Simulation summary

| Crystal | Space group | System | Functional | Remark | Result |
|---|---|---|---|---|---|
| Pt5NiCu6 | Immm | (001) surface, 17.1 Å film | DFT (PBEsol) | - | surface formation energy 2.1 J/m2 |
| (001) tetragonal Ta2Rh2In surface | No. 139 | 8.4 Å slab | r2SCAN+SOC | - | work function φ 4.6 eV |
| (001) orthorhombic Bi2O2S surface | No. 58 | 5.7 Å slab | DFT (r2SCAN) | - | ionisation energy 5.0 eV |
| tetragonal SrRuO3 | No. 140 | aluminum atom occupying a ruthenium lattice site, with 25% aluminum | r2SCAN+rVV10 | - | density of states within about 0.4 eV of the Fermi energy 0.390 states/eV per atom; spin polarisation of the electronic states near the Fermi level -6.89 %; net spin magnetic moment per cell 4.241 μB; largest on-site spin moment 1.714 μB |
| monoclinic CsZnI3 | No. 12 | - | hybrid DFT (HSE06) | - | calculated bandgap 4.2 eV |
| (100) tetragonal CaPtSiGe2 surface | No. 107 | 4.4 Å slab | DFT (r2SCAN) | - | mean NN distance 2.574 angstrom; slab thickness between the outermost nuclei 2.950 angstrom; separation of the closest pair of atoms 2.369 angstrom |
| orthorhombic RuCuO4 | No. 30 | neutral oxygen monovacancy (next to 2 Cu and 1 Ru), 24-atom supercell, elemental reference states | SevenNet-0 (machine-learned potential) | - | formation energy 0.8 eV |
| La2Pd2PAsO2 | P4mm | Sn substituting for As, 1 in 4 | hybrid DFT (HSE06) | - | substitution energy 0.2 eV |
| (11-20) rhombohedral CoPt2Ni surface | No. 166 | 4.0 Å slab | vdW-DF-cx | - | net spin moment 1.0 μ_B/atom |
| (11-20) rhombohedral Co2AgCu surface | No. 160 | 7.8 Å slab | DFT (r2SCAN) | - | work function φ 4.3 eV |
| Pb2SnS2Se | P-3m1 | (11-20) surface, 8.4 Å film | hybrid DFT (HSE06) | - | calculated bandgap 1.6 eV |
| (110) orthorhombic CaPtZn3 surface | No. 63 | 15.4 Å slab | SOGGA | doubtful: it includes the strain energy of another functional's geometry | surface formation energy 1.1 J/m2 |
| Y2Zn8InGa | Immm | - | PET-OMAD-S (machine-learned potential) | - | bulk modulus B 81 GPa |
| cubic MgTiFe4 | No. 216 | niobium atom occupying a titanium lattice site, substituted fraction x = 1/4 | DFT (r2SCAN) | doubtful | lattice parameter a 6.876 angstrom; mean dopant-site bond length (CN = 16) 2.887 angstrom; volumetric strain based on volume per atom -0.533 % |
| orthorhombic ordered PbS0.2Se0.4Te0.4 | No. 71 | neutral selenium monovacancy, 30 atoms per supercell | hybrid DFT (HSE06) | - | calculated largest Eg near the Fermi energy 0.357 eV; calculated E_LUMO − E_HOMO 0.357 eV |
| Fr2Na3I5 | C2/m | (010) surface, 4.9 Å film | HSE03 | - | calculated bandgap 4.3 eV |
| monoclinic Rb2K4Tl2SeCl7 | No. 12 | close dopant pair | Hartree-Fock | - | calculated E_LUMO − E_HOMO 5.348 eV |
| tetragonal MgPt5Ga | No. 123 | aluminum atom occupying a gallium lattice site, substituted fraction x = 1/4 | AM05 | doubtful: it includes the strain energy of another functional's geometry | substitution energy -0.6 eV |
| Zr3GaO | Cmcm | - | DFT (PBEsol) | - | calculated bandgap 0.0 eV |
| tetragonal ordered Ba0.5Sr0.25Ca0.25 | No. 99 | - | DFT (PBEsol) | - | density of states within about 0.4 eV of the Fermi energy 1.386 states/eV per atom |
| Sr3PdCu | P21/m | - | r2SCAN+rVV10 | - | mean atomic volume 33 Å3/atom |
| La2Cu2O5 | Pbam | (010) surface, 15.6 Å film | DFT (LDA) | doubtful: it includes the strain energy of another functional's geometry | surface formation energy 0.9 J/m2 |
| (100) tetragonal Rb2CdF2Cl2 surface | No. 139 | 6.9 Å slab | HISS | - | calculated minimum direct band gap 5.646 eV |
| trigonal PtNi2Cu3 | No. 156 | - | EAM (force field) | without LO-TO splitting | highest phonon wavenumber at q = 0 (without LO–TO splitting) 287 1/cm |